First-principles data

Sc5Al2InN8 (Cmm2) was studied in AM05 (remark: doubtful: it includes the strain energy of another functional's geometry), where its energy relative to the composition-weighted average of Sc5Al3N8 and Sc5In3N8 in their Cmm2 forms equals 30.87 meV/atom.